According to B3LYP-D4/C-PCM, the second intermediate along the pathway by which HF breaks the Si–Sn bond of SiH3-SnH3 (a cluster representing SiGeSn) in water (3 further explicit waters, etchant at 1 mol/L, associative path; at this point: with the bond broken and a new group on the center) has a silicon–tin separation along the bond to the leaving group of 4.473 Å, a d(Si–F) of the new bond of 1.650 Å and an angle of the new bond relative to the bond to the leaving group of 122 deg.
At the PBEsol + non-self-consistent spin-orbit coupling on rescaled r2SCAN geometries level, a free-standing 1.09 nm thick (110) film of Ir (space group Fm-3m) (8 atomic layers, with 9.5 F atoms/nm² adsorbed in an ordered layer on the top face, 300 K, current along [001]) (remark: not checked against measurements; functionals differ widely on its moments) shows a ballistic conductance per unit width of 11.7 G₀/nm, a ballistic conductance normalised to cross-sectional area of 0.837 ×10¹⁵ S/m², a Sharvin conductance per unit area relative to the bulk value of 0.430 and a conductivity relative to bulk at the same constant relaxation time of 0.177.
According to DFT (r2SCAN), a substitutional nitrogen impurity (N_O) in amorphous InGaZnO4 prepared by melt quenching at 3 K/ps (charge +1, as N bonded to an O, with O bonded to Ga at 1.94 Å, In at 2.36 Å, and N bonded to Ga at 1.92 Å, Zn at 2.18 Å, In at 2.28 Å) (remark: a learned potential made the glass) has a R_O-N of 1.518 Å, a maximum harmonic wavenumber ν̃_max of the defect atoms, host held fixed of 794 cm-1, a net charge on that O (Bader partitioning) of -0.89 e and a net charge on that N (Bader partitioning) of -0.89 e.
According to ωB97M-V//ωB97X-D3(BJ), gaseous Ba(OH)2 (name: dihydroxobarium) has a cation relaxation energy (E_relaxed − E_neutral geometry) of -1.16 eV and an E(anion//anion) − E(anion//neutral) of -0.05 eV.
At the DFT-PBEsol level, Y on Si's site in 3C-SiC (space group F-43m) (charge -1) (remark: from a small supercell, whose images affect the defect strongly) shows an Y–C interatomic distance (4 closest C neighbours) of 2.19 Å and an Y–C bond-stretching force constant (4 nearest C neighbours) of 12.5 eV/Å².
According to scalar-relativistic MP2, a single gas-phase pair of neutral Na and Ir atoms (lowest-lying state found, central collision (b = 0), energy in the centre-of-mass frame) (remark: not checked against measurements) has a minimum interatomic separation R_min in a collision at 300 eV of 0.758 Å and a minimum interatomic separation R_min in a collision at 1000 eV of 0.536 Å.
According to PBEsol (partly with r2SCAN force constants) + T-matrix and Boltzmann transport, Al on B's site in BN (space group F-43m) (neutral, 1e20 defects/cm³) (remark: the same calculation in r2SCAN missed its lab check) has a relative decrease in lattice thermal conductivity κ_L at 300 K of 47 % and a Δ(1/κ) at 300 K of 1.0 m K/kW.
At the hybrid DFT (HSE06) level, a Si dangling bond (backed by two Ge and one Si) with B in place of the Si near the interface of HfO2/SiO2 on Si0.75Ge0.25(001) strained to Si (d = 0.6 Å from interface 4 into Si0.75Ge0.25, lower Si0.75Ge0.25(001)/SiO2 interface) (remark: one site in one model) shows a net spin moment of the cell at charge 0 of 0.00 μB, a shortest bond distance from the B atom, to a neighbouring Ge, charge state 0 of 2.046 Å and an IAO charge on the boron atom (q = 0) of -0.39 e.
According to DFT (r2SCAN), an O atom (bonded to 2 In and 1 Ga; 3.41 Å from the defect) at an O vacancy (charge +2; the missing O was bonded to 2 In and 1 Ga; nearest metals In at 2.2 Å, Ga at 2.9 Å, Zn at 3.2 Å, In at 3.4 Å and Ga at 3.8 Å) in In-Ga-Zn oxide (amorphous, 2:1:1 metal atomic ratio) (remark: such values missed their lab check; a learned potential made the glass) has a ¹⁷O quadrupolar coupling constant C_Q of 4.78 MHz and an asymmetry parameter η of the electric field gradient tensor of 0.12.
According to HSE06-D3(BJ)//r2SCAN+rVV10, the etch step (*O)3Si(OH) + HF(g) + H2O(g) → (*O)3SiF + H2O(g) + H2O(g) (HF replacing OH, with H2O as the proton's relay) on a-SiO2 with a free-OH surface coverage of 1.4 groups/nm² (reacting Si initially has O nearest neighbors at 1.62, 1.64, 1.64 and 1.66 Å and loses its bond to the one at 1.62 Å, 1.45 nm² cell) (remark: not checked against measurements; one patch of a glass that a learned potential made; one site of one small amorphous model; other bonds change too; the surface is metastable, as it has a lower form) has an overall reaction energy (isolated reactants to isolated products) of -0.38 eV, a ΔE (separated reactants → adsorbed products) of -1.09 eV and a ΔE_des for removal of both gas-phase products of 0.71 eV.
At the RPBE//r2SCAN+rVV10 level, the reaction O(surface) + 2 HF(g) → 2 F(surface) + H2O(g) on initially bare amorphous HfO2, after replacing 10.0 O per nm² by 2 F each (1.20 nm² cell) (remark: not checked against measurements; a rebuilt layer, which a real surface needn't reach; one patch of a glass that a learned potential made; the slab may be too thin) shows a mean energy change of the reaction on going from zero to this coverage of -1.28 eV and a coverage-averaged reaction energy, 7.5 nm⁻² → this coverage of -0.87 eV.
According to PBEsol ΔSCF on r2SCAN+rVV10 geometries, a surface Ga atom (bonded to 3 O; 0.4 Å below the surface's top heavy atom; one of 4 alike) of bare β-Ga2O3 (010) surface (remark: its lab check passed, but had no case like this; the surface is metastable, as it has a lower form; its calibration, in a metal, may not carry over) has a Ga 2p3/2 binding energy (referenced to the vacuum level, calibrated to one measured line) of 1123.39 eV.
At the ωB97M(2)//PBE0-D3(BJ) level, the gas-phase reaction Zr(NEtMe)4 + H2O → Zr(NEtMe)3(OH) + HNEtMe (remark: not checked against measurements; the reactants first form a complex; the barrier from the reactants' complex may be much higher) shows a one-step enthalpic barrier at 298 K, measured from the isolated reactants of -28.4 kJ/mol.
At the harmonic transition-state theory on r2SCAN+rVV10//rev-vdW-DF2 level, Si2H6(ads) → SiH3SiH2(ads) + H(ads) on Mo(110) at an O precoverage of 10.7 nm⁻² (slab area 1.12 × 10⁻¹⁴ cm² per cell) (remark: the same calculation in rev-vdW-DF2 missed its lab check on clean surfaces' barriers; the layer rearranges into a higher form than its reference, and a lower one may exist; an adsorbate has partly split; an adsorbed state may be short-lived; it may split as it lands; the layer has a lower arrangement that the search missed; the barrier may be too low, as DFT didn't follow the whole path) shows a log₁₀ of the forward rate constant k_f (s⁻¹) at 200 °C of 7.5, a log₁₀ of the forward rate constant k_f (s⁻¹) at 300 °C of 8.6 and a log₁₀ of the forward rate constant k_f (s⁻¹) at 400 °C of 9.4.
At the RPBE//r2SCAN+rVV10 level, the removal of one surface atom as AlCl3(g) on initially clean Al(100) after adsorption of 18.9 Cl atoms per nm² (periodic surface cell, 1.27 nm² in area) (remark: not checked against measurements; a rebuilt layer, which a real surface needn't reach; an upper bound) shows a removal energy at the easiest site found, with any ligands taken from the surface of -3.06 eV.
At the transition-state theory on HSE06-D3(BJ)//r2SCAN+rVV10 level, the reaction SiHCl3(g) + H* → SiHCl2* + HCl(g) (exchange with a surface group; the two bonds swap partners) at a surface Si atom that is rebonded to a step on H-covered Si(001)-2×1 with rebonded SB steps (slab model with a 4.73 nm² lateral cell) (remark: not checked against measurements) shows a common logarithm of the barrier-crossing frequency per free site, in s⁻¹, from the gas at 1 Torr and 400 °C of -8.5, a common logarithm of the barrier-crossing frequency per free site, in s⁻¹, from the gas at 1 Torr and 600 °C of -5.9, a common logarithm of the barrier-crossing frequency per free site, in s⁻¹, from the gas at 1 Torr and 800 °C of -4.3, a common logarithm of the barrier-crossing frequency per free site, in s⁻¹, from the gas at 1 Torr and 1000 °C of -3.2, a log10 k (s⁻¹) for barrier crossing from the adsorbed state, 400 °C of -0.6 and a log10 k (s⁻¹) for barrier crossing from the adsorbed state, 600 °C of 2.5.